{"formula": "(101)-oriented alpha-cristobalite SiO2 with 4.9 Q3 Si-OH surface sites per nm²", "case": "band of the Hf-O stretch of OH bonded to Hf (mixed with the motion of the slab's own bonds; one mode per cell) at the reacting site after the step O-HfBr3* + H2O → O-HfBr2(OH)* + HBr (earlier: HfBr4 binds at O-H and loses Br as HBr), 1.6 nm² cell", "xc": "DFT-PBEsol", "remark": "not checked against measurements; the product may have lower forms; less sure, as it couples to atoms that were held", "out-of-plane IR intensity per cell [km/mol]": 2.9}